Simulation summary

Formula	System	Theory	CBM effective mass [m_0]
In2Si2Te5S	ultrathin sheet	PBEsol	0.33